First-principles data

We ran r²SCAN+rVV10 with HSE06 band edges on interstitial selenium in Ba₃P₂Se₈ (space group P2₁/c, monoclinic) (in the growth environment that most promotes this defect) and found that its formation energy in the +2 charge state with the Fermi level at the valence band maximum is 0.32 eV, its formation energy in the +1 charge state with the Fermi level at the valence band maximum is 0.84 eV, its formation energy in the 0 charge state with the Fermi level at the valence band maximum is 1.06 eV and its formation energy in the -2 charge state with the Fermi level at the valence band maximum is 4.19 eV.
When vanadium at the magnesium position in Ag₂MgSiTe₄ (space group I4̄2m, tetragonal) is calculated with HSE, the (0/1+) donor level above the valence band is 0.07 eV and the (0/1+) donor level below the conduction band is 1.35 eV.
We ran r²SCAN on P as a dilute alloying solute in La₉Ru₄In₅ intermetallic (space group I4/mmm, tetragonal) (remark: it replaces Ru; with a chemical potential of -0.2 eV for the replaced atom) and found that its solution energy relative to the elemental solute is -2.37 eV.
We ran RPA+ on HSE06's orbitals on diffusion of interstitial carbon in BAs (zinc-blende, 2- charge state) (remark: In earlier runs, with structures that HSE06 relaxed itself, its barrier was 1.44 eV, so r2SCAN's may not suit this or the later methods; HSE06's own value at that k-point differs by 0.49 eV from that with the cell's usual sampling, so the defect's levels disperse or its state differs; The program warned of gap_may_close; this method missed its lab check) and found that its diffusion barrier (at least along [0 0 1]) is 1.47 eV.
When a (110) slab of VAl₁₀ intermetallic (space group Fd3̄m, cubic) (terminated by VAl₅ over 5 Al) is calculated with r²SCAN, the work function is 4.43 eV.
We ran r²SCAN with HSE06 band edges on interstitial oxygen in Hf₃GeO₈ (space group I4̄2m, tetragonal) and found that its no. of unpaired e⁻ (charge +2) is 0.00, its no. of unpaired e⁻ (charge +1) is 1, its no. of unpaired e⁻ (charge 0) is 0.00 and its no. of unpaired e⁻ (charge -2) is 0.00.
When C on N's site next to a vacancy of N in wurtzite GaN (space group P63mc) is calculated with HSE, the association energy (EF = Ev + Eg/2, energy released on pairing) is 0.64 eV, the association energy (n-type limit, EF = Ec, energy released on pairing) is 0.54 eV and the association energy (neutral pair from neutral constituents, energy released on pairing) is 2.94 eV.
When rhodium on the zirconium site in NaRhZrO₄ (sodium rhodium zirconium oxide) (space group Imma, orthorhombic) is calculated with r²SCAN with HSE06 band edges (remark: further charges may be stable; Its formation energy is below zero at every Fermi level, so either the crystal takes up this defect in bulk, or a competing phase that would limit it isn't listed), the emission linewidth at 300 K for electron capture by the 0 charge state is 0.41 eV.
We ran r²SCAN+rVV10 on a C₈H₇NdO₉(010) slab (space group P1̄, triclinic) (terminated by Nd over HO₃, from the bulk band edges) (remark: 4f levels left out) and found that its ionization potential is 6.04 eV.
We ran r²SCAN on a neutral calcium vacancy in CaNb₂O₄ (calcium niobium oxide) (space group Pbcm, orthorhombic) (calcium-rich environment) and found that its defect formation enthalpy ΔHf is 4.16 eV.
We ran r²SCAN on a (105) slab of TlCu₆S₄ (thallium copper sulfide) (space group I4/mmm, tetragonal) (terminated by Cu over Cu, Cu and S) and found that its work function is 4.92 eV.
When nitrogen at the sulfur position in CuHg₂AlS₄ (copper mercury aluminum sulfide) (space group I4̄, tetragonal) (in the growth environment that most promotes this defect) is calculated with r²SCAN with HSE06 band edges, the formation energy in the +2 charge state with the Fermi level at the valence band maximum is 3.25 eV and the formation energy in the -1 charge state with the Fermi level at the valence band maximum is 3.79 eV.